Computed values

1. orthorhombic MgB2C2 (space group Pnnm): HSE06 calculated smallest valence-to-conduction band separation at the same k-point 2.62 eV
2. GaBrCl (space group C2/m): HSE06 calculated smallest valence-to-conduction band separation at the same k-point 4.04 eV